- InAl₄Sb₅ (Cm), neutral aluminum vacancy defect (Vac(Al)) (site 1 of 4), 30-atom cell, from the pure elements: MACE-MPA-0 (machine-learned potential) defect formation enthalpy ΔHf 1.61 eV
- Ag₄In₂SnSb (Pmm2), neutral silver on the tin site (Ag(Sn)), 32-atom cell, from the pure elements: DFT (PBE) defect formation enthalpy ΔHf -0.11 eV
- La₂NiZnO₆ (R3̄), neutral lanthanum on the nickel site (La(Ni)), 40-atom cell, from the pure elements: DFT (PBEsol) (remark: doubtful) defect formation enthalpy ΔHf -1.02 eV
- Zr4Al2CN (P-3m1), neutral N vacancy, 32-atom cell, from the pure elements: DFT-LDA (remark: doubtful: it includes the strain energy of another functional's geometry) defect formation enthalpy ΔHf 5.51 eV
- zinc-blende aluminum antimonide, neutral antimony on the aluminum site (Sb(Al)), 32-atom cell, Sb-rich: SevenNet-l3i5 (machine-learned potential) defect formation enthalpy ΔHf 1.10 eV
- WMo4C5 (Amm2), neutral C vacancy (site 1 of 3), 30-atom cell, from the pure elements: optB88-vdW (remark: doubtful: it includes the strain energy of another functional's geometry) defect formation enthalpy ΔHf 2.34 eV
- magnesium cyanamide (R3̄m), neutral interstitial oxygen (Oᵢ), 32-atom cell, from the pure elements: DFT-LDA (remark: doubtful: it includes the strain energy of another functional's geometry) defect formation enthalpy ΔHf 0.75 eV
- WAl₅ (P6₃22), neutral tungsten vacancy defect (Vac(W)), 48-atom cell, W-rich: DFT-LDA (remark: doubtful) defect formation enthalpy ΔHf 2.71 eV
- AlB2-type hafnium diboride (P6/mmm), neutral interstitial hydrogen (Hᵢ), 24-atom cell, Hf-rich: PET-OMat-S (machine-learned potential) defect formation enthalpy ΔHf 1.37 eV
- Mg₂ZrO₄ (Imma), neutral oxygen vacancy defect (Vac(O)) (next to 2 Mg and 2 Zr), 28-atom cell, from the pure elements: DFT-LDA (remark: doubtful: it includes the strain energy of another functional's geometry) defect formation enthalpy ΔHf 7.23 eV
- NaBeSb (P6₃/mmc), neutral antimony on the beryllium site (Sb(Be)), under -1.6% of biaxial strain in the (0001) plane, 24-atom cell, from the pure elements: DFT (PBEsol) defect formation enthalpy ΔHf 1.57 eV
- monoclinic HfO2 (P21/c), neutral O vacancy (3-fold site), 24-atom cell, O-rich: r2SCAN meta-GGA (remark: doubtful: it includes the strain energy of another functional's geometry) defect formation enthalpy ΔHf 7.03 eV
- B1 zinc oxide, neutral oxygen vacancy defect (Vac(O)), 32-atom cell, O-rich: DFT (PBE) defect formation enthalpy ΔHf 3.89 eV
- CsCl-type cobalt aluminide, neutral cobalt vacancy defect (Vac(Co)), 32-atom cell, Al-rich: MACE-MPA-0 (machine-learned potential) defect formation enthalpy ΔHf 0.05 eV
- C15 ZrNi₂, neutral zirconium vacancy defect (Vac(Zr)), 24-atom cell, Ni-rich: MACE-MPA-0 (machine-learned potential) defect formation enthalpy ΔHf -0.39 eV
- H2CdO2 (P-3m1), neutral O vacancy, under -1.6% of biaxial strain in the (0001) plane (on the ordered crystal's own axes), 45-atom cell, from the pure elements: rSCAN (remark: doubtful: it includes the strain energy of another functional's geometry) defect formation enthalpy ΔHf 3.52 eV
- CdZnSeTe (P3m1), neutral cadmium vacancy defect (Vac(Cd)), 36-atom cell, from the pure elements: PET-OMat-S (machine-learned potential) defect formation enthalpy ΔHf 2.43 eV
- wurtzite cadmium sulphide, neutral sulfur vacancy defect (Vac(S)), 36-atom cell, Cd-rich: DFT (PBE) (remark: doubtful: it includes the strain energy of another functional's geometry) defect formation enthalpy ΔHf 1.00 eV
- A15 Zr₃Au, neutral gold on the zirconium site (Au(Zr)), 32-atom cell, Zr-rich: DFT (PBE) (remark: doubtful: it includes the strain energy of another functional's geometry) defect formation enthalpy ΔHf 1.06 eV
- SnGe₂SeTe₂ (P3m1), neutral tin vacancy defect (Vac(Sn)), 24-atom cell, from the pure elements: DFT (PBEsol) defect formation enthalpy ΔHf 0.89 eV
- InAl5P6 (P3m1), neutral P vacancy (site 5 of 6), 48-atom cell, from the pure elements: r2SCAN meta-GGA defect formation enthalpy ΔHf 4.59 eV
- GeSi₃O₈ (P2/m), neutral silicon vacancy defect (Vac(Si)) (site 2 of 2), 48-atom cell, from the pure elements: SevenNet-l3i5 (machine-learned potential) defect formation enthalpy ΔHf 13.89 eV
- indium nitride (I4/mmm), neutral indium self-interstitial (Inᵢ), under -0.75% of biaxial strain in the (001) plane, 32-atom cell, In-rich: DFT (PBE) (remark: doubtful) defect formation enthalpy ΔHf 7.96 eV
- Hf₃TiSe₈ (P2/m), neutral selenium vacancy defect (Vac(Se)) (site 2 of 4), 24-atom cell, from the pure elements: PBE+D3(BJ) (remark: doubtful) defect formation enthalpy ΔHf 3.63 eV
- NbWTi₂O₈ (Cm), neutral oxygen vacancy defect (Vac(O)) (site 8 of 8), 36-atom cell, from the pure elements: DFT (PBE) (remark: doubtful: it includes the strain energy of another functional's geometry) defect formation enthalpy ΔHf 4.54 eV
- CdZnTe₂ (P1), neutral tellurium vacancy defect (Vac(Te)) (site 4 of 4), 32-atom cell, from the pure elements: DFT (PBEsol) defect formation enthalpy ΔHf 2.55 eV
- TeSe5 (P1), neutral H interstitial, 36-atom cell, Te-rich: PBE+D3 (remark: doubtful: it includes the strain energy of another functional's geometry) defect formation enthalpy ΔHf 1.00 eV
- GaAl₂Sb₃ (P3m1), neutral gallium on the aluminum site (Ga(Al)) (site 2 of 2), 24-atom cell, from the pure elements: DFT-LDA (remark: doubtful: it includes the strain energy of another functional's geometry) defect formation enthalpy ΔHf 0.07 eV
- ZnSiO3 (R32), neutral Zn-on-Si antisite, 40-atom cell, from the pure elements: DFT (PBEsol) defect formation enthalpy ΔHf 6.20 eV
- L12 LaPd₃, neutral lanthanum vacancy defect (Vac(La)), 32-atom cell, Pd-rich: r2SCAN meta-GGA (remark: doubtful) defect formation enthalpy ΔHf 1.94 eV
- silicon carbide (I4̄m2), neutral carbon vacancy defect (Vac(C)), under -1.2% of biaxial strain in the (001) plane, 32-atom cell, Si-rich: DFT (PBE) defect formation enthalpy ΔHf 3.45 eV
- CrHf2CN2 (P3m1), neutral Cr-on-Hf antisite (next to 3 C and 3 N), 24-atom cell, from the pure elements: DFT (PBEsol) (remark: doubtful) defect formation enthalpy ΔHf 3.24 eV